Computed values

| Compound | Symmetry | Case | measured | Method | Remark | Result |
|---|---|---|---|---|---|---|
| HfNbF6 | Fm-3m | - | - | DFT-r2SCAN | doubtful: the cells may be in different spin or electronic states, so their differences needn't come from the stated change; without LO-TO splitting | highest optical phonon frequency at Γ 540 cm-1 |
| ZnSiN2 | R3m | - | - | rev-vdW-DF2 | - | harmonic average of the effective mass of holes over crystal directions 0.556 m_0; isotropic shear modulus μ (Hill approximation) 91.55 GPa; VRH Young's modulus 233.8 GPa; elastic stiffness c11 322.7 GPa; elastic stiffness c12 112.7 GPa |
| ZrIrCoAl | F-43m | - | - | PBEsol+DMFT | - | largest paramagnetic-state d-shell local moment at long times 0.751 Bohr magnetons; max. instantaneous d moment 1.537 Bohr magnetons; quasiparticle mass enhancement factor m*/m_b 2.382 |
| Mg3BN3 | P63/mmc | +1.6% biaxial strain in the (10-10) plane, other dimensions held | - | DFT-r2SCAN | - | E_strain 4.986 meV atom⁻¹; average in-plane stress (tensile positive) 3.912 GPa |
| Mo4AlC2As | P-6m2 | - | - | DFT-PBEsol | - | intrinsic resistivity at 300 K 51.9 μΩ·cm |
| PbLaO2Br | I4mm | - | - | DFT-r2SCAN | - | softest optical mode frequency at q = 0 (negative if unstable) 65.61 cm-1; κ_l,avg (300 K) 4.080 W/(m·K); phonon thermal conductivity perpendicular to the c-axis at room temperature 5.802 W/(m·K); κ_L,c(300 K) 0.636 W/(m·K); isotopically pure lattice thermal conductivity κ_pure at room temperature, averaged over x, y and z 4.097 W/(m·K) |
| ZrAu3NaSe4 | P-43m | - | - | DFT-r2SCAN | - | E_form -0.69 eV atom⁻¹ |
| BiCdCsCl6 | P312 | in the unit cell of TlCdBiCl6 | - | DFT-PBEsol | - | mean electronic dielectric constant ε_∞ 3.317; n_∞ (orientational average) 1.821; optical birefringence (extraordinary minus ordinary) -0.114; softest optical mode frequency at q = 0 (negative if unstable) -26.79 cm-1 |
| AlGaK2O4 | I-4 | - | - | DFT-PBEsol | without LO-TO splitting | highest optical phonon frequency at Γ 792 cm-1 |
| PrSF | P4/nmm | - | a = 3.96 Å (PbFCl type, X-ray powder diffraction), density 5.68 g/cm³ (tetragonal PbFCl type, 298 K, directly measured, not X-ray) | DFT-PBEsol | - | lattice constant a 3.885 Å; unit cell dimension c 6.879 Å; density 6.139 g/cm3; mean nearest-neighbour distance 2.626 Å |
| Nb3N | P-6m2 | in the unit cell of Re3N | - | rVV10 | - | density of electronic states g(E) within roughly 0.2 eV on either side of the Fermi level 0.761 states/eV per atom; mean magnitude of the group velocity on the Fermi surface 3.855 10⁵ m/s |
| Al2Li2SeTe3 | C2 | - | - | DFT-PBEsol | - | bulk modulus B 32 GPa |
| alpha-IrV | Cmmm | +2.4% uniaxial strain parallel to [010] | - | DFT-r2SCAN | - | softest optical mode frequency at q = 0 (negative if unstable) 117.0 cm-1 |
| Mo2W2Ta | I4/mmm | - | - | DFT-r2SCAN | - | lattice constant a 3.180 Å; unit cell dimension c 15.99 Å; density 15.21 g/cm3; mean nearest-neighbour distance 2.739 Å |
| ordered Sn0.25Si0.75O2 | Cmmm | - | - | DD-r2SCANH | - | computed minimum vertical band gap 6.970 eV |
| LaNi2Ge | R-3m | - | - | DFT-r2SCAN | - | mean magnitude of the group velocity on the Fermi surface 4.366 10⁵ m/s; orientationally averaged unscreened plasma frequency 4.813 eV; unscreened plasma energy in the basal plane 5.496 eV; Drude plasma energy ħω_p along the c axis 3.013 eV; direction-averaged resistivity scaling figure of merit (ρ_0λ) 12.40 10⁻¹⁶ Ω m²; bulk resistivity × MFP, basal plane 9.523 10⁻¹⁶ Ω m² |
| Sn3SiO8 | C2 | - | - | DFT-PBEsol | - | maximum phonon frequency at Γ (simulation cell) 948.3 cm-1; energy of mixing ΔE_mix (reference states: SnO2 and SiO2, both in space group I-4) 7.853 meV atom⁻¹ |
| Li2MgZnAs2 | P-4m2 | 1 + 1 superlattice | - | DFT-PBEsol | doubtful | mean electronic dielectric constant ε_∞ 10.24; κ_l,avg (300 K) 5.204 W/(m·K); phonon thermal conductivity perpendicular to the c-axis at room temperature 5.574 W/(m·K); κ_L,c(300 K) 4.464 W/(m·K); isotopically pure lattice thermal conductivity κ_pure at room temperature, averaged over x, y and z 5.355 W/(m·K); n_∞ (orientational average) 3.199 |
| InCo3Mg2 | Cmmm | - | - | DFT-PBEsol | - | bulk modulus B 118 GPa |
| ZnAlGa2Fe8 | P-1 | - | - | DFT-HSE06 | - | density of electronic states g(E) within roughly 0.4 eV on either side of the Fermi level 0.333 states/eV per atom; spin polarisation of the electronic states near the Fermi level -28.72 %; largest atomic spin magnetic moment 2.910 Bohr magnetons; energy of mixing ΔE_mix (reference states: Fe4GaAl and Fe4GaZn, both in space group C2/m) 2.953 meV atom⁻¹ |
| Ni2MoZrGe4 | P4mm | - | - | DFT-r2SCAN | - | V/N 15.1 A^3/atom |
| β-MoB | Cmcm | - | - | DFT (LDA) | - | density of electronic states g(E) within roughly 0.2 eV on either side of the Fermi level 0.454 states/eV per atom; mean magnitude of the group velocity on the Fermi surface 5.766 10⁵ m/s |
| Hg3S2Te | I-4m2 | - | - | DFT-PBEsol | - | V/N 28.4 A^3/atom |
| Cu2TeI6 | R-3 | - | - | rVV10 | - | effective mass of electrons 0.33 m_0 |